Computed values

DFT-r2SCAN predicts that wolfram (W) in #223 (A15, tension ∥ [100], all other σ$_{ij}$ = 0) (remark: this method missed its lab check; in r2SCAN an instability sets in before the peak) has an ideal tensile strength (first maximum of the true stress) of 49.0 GPa and an ideal strength to Young's modulus ratio of 0.085.
DFT-r2SCAN predicts that TaSi2 in P6222 (C40 structure, in tension along [2-1-10], other stresses relaxed) (remark: this method missed its lab check) has an ideal tensile strength (first maximum of the true stress) of 29.7 GPa and an ideal strength to Young's modulus ratio of 0.083.
DFT-r2SCAN gives AlSb in F-43m (in tension along [100], other stresses relaxed) (remark: this method missed its lab check) an ideal tensile strength (first maximum of the true stress) of 16.9 GPa and an ideal strength to Young's modulus ratio of 0.280.
DFT-PBEsol predicts that hafnium diboride (HfB$_2$) in #191 (AlB$_2$ prototype, [0001] tensile loading, all other stresses zero) (remark: the same calculation in r2SCAN missed its lab check) has an ideal tensile strength (first maximum of the true stress) of 60.4 GPa.
RPBE gives HfC in Fm-3m (in tension along [100], other stresses relaxed) (remark: the same calculation in r2SCAN missed its lab check; in r2SCAN an instability sets in before the peak) an ideal tensile strength (first maximum of the true stress) of 30.1 GPa.
DFT-r2SCAN gives aluminium arsenide (AlAs) in #216 ([221] tensile deformation with full transverse and shear relaxation) (remark: this method missed its lab check) an ideal tensile strength (first maximum of the true stress) of 15.2 GPa and an ideal strength to Young's modulus ratio of 0.118.
DFT-r2SCAN predicts that GeTe in R3m (polar rhombohedral structure, in tension along [2-1-10], other stresses relaxed) (remark: this method missed its lab check; in r2SCAN an instability sets in before the peak) has an ideal tensile strength (first maximum of the true stress) of 8.04 GPa and an ideal strength to Young's modulus ratio of 0.124.
DFT-r2SCAN gives SiC in F-43m (in tension along [211], other stresses relaxed) (remark: this method missed its lab check) an ideal tensile strength (first maximum of the true stress) of 50.9 GPa and an ideal strength to Young's modulus ratio of 0.104.
HSE06 on r2SCAN geometries gives germanium (Ge) in #194 (hexagonal-diamond structure, in tension along [0001], other stresses relaxed) (remark: the same calculation in r2SCAN missed its lab check) an ideal strength in tension, estimated at the strain where the r2SCAN stress peaks of 15.3 GPa.
HSE06 on r2SCAN+rVV10 geometries predicts that moly disulfide (MoS$_2$) in #194 (2H, uniaxial tensile stress along [10$\bar{1}$0]) (remark: the same calculation in r2SCAN+rVV10 missed its lab check) has an ideal strength in tension, estimated at the strain where the r2SCAN+rVV10 stress peaks of 26.5 GPa.
DFT-r2SCAN gives beryllium telluride (BeTe) in #216 ([111] tensile deformation with full transverse and shear relaxation) (remark: this method missed its lab check) an ideal tensile strength (first maximum of the true stress) of 9.76 GPa and an ideal strength to Young's modulus ratio of 0.081.
rev-vdW-DF2 gives tungsten(IV) sulfide (WS$_2$) in #194 (2H, uniaxial tensile stress along [0001]) (remark: the same calculation in r2SCAN+rVV10 missed its lab check) an ideal tensile strength (first maximum of the true stress) of 1.84 GPa.
RPBE gives niobium(III) nitride (NbN) in #225 ([211] tensile deformation with full transverse and shear relaxation) (remark: the same calculation in r2SCAN missed its lab check; in r2SCAN the structure is unstable, or nearly so, even before it's strained; earlier instabilities weren't tested) an ideal tensile strength (first maximum of the true stress) of 33.1 GPa.
DFT-r2SCAN gives cobalt disilicide (CoSi$_2$) in #225 (CaF2-type, under uniaxial tensile stress along [211]) (remark: this method missed its lab check; in r2SCAN an instability sets in before the peak) an ideal tensile strength (first maximum of the true stress) of 32.6 GPa and an ideal strength to Young's modulus ratio of 0.149.
DFT-PBEsol gives Ni3Al in Pm-3m (L12 structure, in tension along [110], other stresses relaxed) (remark: this method missed its lab check) an ideal tensile strength (first maximum of the true stress) of 9.82 GPa and an ideal strength to Young's modulus ratio of 0.038.
DFT-PBEsol gives substitutional Hg solute at the (221)[1$\bar{1}$0] Σ9 symmetric tilt grain boundary of fcc Al (one Hg atom per 0.48 nm² of GB area, tension normal to the GB at 0 K, lateral lattice parameters fixed, 80-site bicrystal, minimum width 5.6 Å, GB spacing 14 Å) (remark: not checked against measurements; usually a few % past an instability) a maximum normal stress in a first-principles tensile test of 8.6 GPa.
RPBE predicts that chromium disilicide (CrSi$_2$) in #180 (C40, tension ∥ [2$\bar{1}$$\bar{1}$0], all other σ$_{ij}$ = 0) (remark: the same calculation in r2SCAN missed its lab check) has an ideal tensile strength (first maximum of the true stress) of 28.8 GPa.
DFT-PBEsol gives an ordered substitutional alloy with P occupying 1/16 of the Ru sites in elemental ruthenium (Ru) in #194 (neutral Ru15P cell of symmetry Pm, in tension along [0001], other stresses relaxed) (remark: not checked against measurements; the cell distorts with no load, and only one orientation of that was followed; earlier instabilities weren't tested; the pure host has one before its peak) an ideal tensile strength (first maximum of the true stress) of 33.6 GPa, an engineering strain corresponding to the ideal tensile strength of 11 % and a change in ideal tensile strength relative to the pure host of -29.6 %.
DFT-r2SCAN predicts that MgF2 in P42/mnm (rutile-type structure, in tension along [100], other stresses relaxed) (remark: this method missed its lab check) has an ideal tensile strength (first maximum of the true stress) of 16.9 GPa and an ideal strength to Young's modulus ratio of 0.216.